Simulation summary

Formula, Theory, Remark, k_terrace per path for hopping (T = 25 °C) [s⁻¹], k_terrace per path for hopping (T = 100 °C) [s⁻¹], k_terrace per path for hopping (T = 250 °C) [s⁻¹], k_terrace per path for hopping (T = 400 °C) [s⁻¹]
a single Mg adatom at an A step (with a square microfacet) of Cu(111), transition-state theory on PBEsol with r²SCAN+rVV10's prefactor, "the same calculation in r2SCAN+rVV10 missed its lab check on barriers; only a scale, as the barrier is under 3 kT", 7e+11, 8.6e+11, 1.1e+12, 1.2e+12